Computed values

With HSE, we obtain for Mg3Lu4Al (space group P4/mmm) (+2.4% (001) biaxial strain, out-of-plane dimension fixed) a calculated band gap of 0.00 eV.